Calculated properties

compound & space group & system & theory & remark & result \\
\hline
orthorhombic Mg4CoRh3Si2 & Amm2, no. 38 & - & vdW-DF-cx & - & DOS within ~0.4 eV of EF 0.460 states/eV per atom \\
SrCo2GeN & Cmcm & - & PBEsol & - & DOS within ~0.4 eV of EF 0.568 states/eV per atom \\
orthorhombic Y5Ni2Te & Fmmm, no. 69 & Br_Te center, 1/4 substitution & SOGGA & - & DOS within ~0.4 eV of EF 1.003 states/eV per atom \\
cubic TiNbZn4 & F-43m, no. 216 & B_i^0 center, calculated in a cell of 24 atoms & rVV10 & - & DOS within ~0.4 eV of EF 0.754 states/eV per atom \\
tetragonal Cs2WOCl5 & I4mm, no. 107 & - & r2SCAN & doubtful: the average over energy may be far from the value at the Fermi level itself, and can even change the other way & DOS within ~0.4 eV of EF 0.293 states/eV per atom \\
cubic CuSbSe & P2_13, no. 198 & - & r2SCAN & - & DOS within ~0.4 eV of EF 0.479 states/eV per atom \\
tetragonal Mg2TaPd9 & P4/mmm, no. 123 & Cd_Mg center, 1/8 substitution & HSE06 & - & DOS within ~0.4 eV of EF 0.423 states/eV per atom \\
triclinic Ta2W2S7Te & P1, no. 1 & V_W^0 center (5-fold site), calculated in a cell of 24 atoms & r2SCAN+D3(BJ) & - & DOS within ~0.4 eV of EF 0.333 states/eV per atom \\
rhombohedral Zr6AlO & R-3, no. 148 & V_Al^0 center, calculated in a cell of 32 atoms & HISS & - & DOS within ~0.4 eV of EF 0.661 states/eV per atom \\
trigonal vanadium ditelluride (VTe2) & P-3m1, no. 164 & - & BEEF-vdW & - & DOS within ~0.4 eV of EF 0.849 states/eV per atom; spin polarization near EF 67.55 %; largest on-site spin moment 1.410 μB \\
monoclinic Ca4Co4SiGeN2 & C2/m, no. 12 & - & PBEsol & - & DOS within ~0.4 eV of EF 0.524 states/eV per atom; enthalpy of mixing ΔH_mix from the Immm end members Ca2Co2GeN and Ca2Co2SiN -0.185 meV per atom \\
tetragonal Ba3Rh2O7 & I4/mmm, no. 139 & - & HSE06 & - & DOS within ~0.4 eV of EF 0.144 states/eV per atom; spin polarization near EF -84.39 %; largest on-site spin moment 0.548 μB \\